DFT results

| Formula | Symmetry | Case | Theory | Remark | Result |
|---|---|---|---|---|---|
| Li3CuCl4 | Pmn2_1 | - | r2SCAN | - | formation enthalpy -1.69 eV atom⁻¹ |
| AgCuCdGeSe4 | I-4 | - | r²SCAN+rVV10 | - | shear modulus 18 GPa; elastic modulus 49 GPa |
| Na3Mg2NbO6 | P6_322 | - | r2SCAN | - | volume 10.9 Å³/atom |
| Cs8Fe8SnSi15O48 | P1 | - | r²SCAN+U | - | shear modulus 21 GPa; elastic modulus 52 GPa |
| NaSbSe2 | Fd-3m | - | r2SCAN | - | formation enthalpy -0.72 eV atom⁻¹ |
| Ti3N | P63/mmc | (10-11) surface | r2SCAN | - | γ_surf 2.22 J/m^2 |
| Hg3Al6Ge2SiAs12 | I222 | - | r²SCAN+rVV10 | - | shear modulus 39 GPa; elastic modulus 99 GPa |
| Pd9Se | P4/nmm | - | r²SCAN+rVV10, with faces that a learned potential relaxed and DFT didn't | - | E_form of a 5 nm particle from MLFF-relaxed slabs not re-relaxed in DFT 0.079 eV atom⁻¹ |
| Cu29Se4 | P4mm | - | r²SCAN+rVV10 | - | net magnetic moment μ 0.00 μ_B/atom |
| Ca4Pt | P4/nbm | - | r2SCAN | - | formation enthalpy -0.46 eV atom⁻¹ |
| BaZr8Te9 | P-6m2 | - | r2SCAN | - | formation enthalpy -1.07 eV atom⁻¹ |
| La2Pd6Si | R-3m | (0001) face | RPBE | on (0001), C next to La and Pd, O to La | RPBE energy barrier for dissociative chemisorption of CO2(g) 1.34 eV; ΔE‡(CO2* dissociation, RPBE) 1.66 eV; RPBE energy of the CO2 dissociation transition state relative to the gas-phase molecule and clean surface 1.34 eV |